Simulation summary

- InZn$_2$LaMg (I$\bar{4}$m2, tetragonal): HSE06 density of states N(E) averaged over approximately E$_F$ ± 0.2 eV 0.459 states/eV per atom
- Ni$_4$Pt$_3$Fe(010) surface (Immm, orthorhombic), 5.6 Å slab: LDA (remark: doubtful: it includes the strain energy of another functional's geometry) surface energy σ 2.94 J/m²
- PtCa$_2$O$_4$(100) surface (Pbam, orthorhombic), 5.7 Å slab: MACE-MPA-0+D3(BJ) (machine-learned potential) surface energy σ 1.97 J/m²
- Ta2Mo3 (I4/mmm), neutral Mo vacancy (8-fold site), 25-atom cell, Mo-rich: r²SCAN formation energy 3.43 eV
- SnRbSe2S (P-1), Cl on the Se site (Cl_Se) (5-fold site), 1 in every 12 substituted: HSE06 (remark: doubtful: it includes the strain energy of another functional's geometry) substitution energy 0.32 eV
- Mo$_2$Ti$_3$(0001) surface (R$\bar{3}$m, rhombohedral), 18.3 Å slab: PBEsol surface energy σ 2.47 J/m²
- GaNi$_2$La$_2$(010) surface (C2/c, monoclinic), 8.2 Å slab: vdW-DF-C09 density of states N(E) averaged over approximately E$_F$ ± 0.2 eV 0.815 states/eV per atom
- InBP$_2$(11$\bar{2}$0) surface (R3m, rhombohedral), 9.1 Å slab: HISS (remark: doubtful: this k-mesh is coarse for a metal) E$_{vac}$ − E$_{CBM}$ 4.08 eV
- Pd$_2$HfSr (P4/mmm, tetragonal), Hf$_\text{Pd}^{×}$, 32-atom simulation cell, with respect to the elemental phases: r²SCAN formation energy 3.52 eV
- Sb$_2$SeTe$_2$ (Pnma, orthorhombic), As$_\text{Se}$, 1 in every 8 substituted: LDA computed ε(lowest unoccupied) − ε(highest occupied) 0.000 eV
- Al$_2$YbSi$_2$(11$\bar{2}$0) surface (P$\bar{3}$m1, trigonal), 16.5 Å slab: HSE06 computed bandgap energy 0.00 eV
- NiZnMg$_2$O$_4$ (Cmmm, orthorhombic): vdW-DF-cx+U+SOC (remark: not the ground state) largest single-site spin moment (m$_{max}$) 1.762 μ_B, largest absolute orbital contribution to an atom's magnetic moment 0.180 μ_B
- CoFe$_2$Mn$_2$(0001) surface (R$\bar{3}$m, rhombohedral), 9.9 Å slab: MACE-MPA-0 (machine-learned potential) surface energy σ 2.74 J/m²
- NiCo$_4$Fe$_5$ (P4/m, tetragonal): PBEsol lowest zone-center optical phonon frequency (negative if imaginary) 94.45 cm⁻¹
- Ag$_2$BaGeS$_4$ (I222, orthorhombic), Ag$_\text{Ba}^{×}$, 32-atom simulation cell, with respect to the elemental phases: r2SCAN+SOC (remark: doubtful: it includes the strain energy of another functional's geometry) formation energy 5.77 eV
- AgAu$_2$Nb (P4/mmm, tetragonal): PBEsol formation energy per atom -0.13 eV atom⁻¹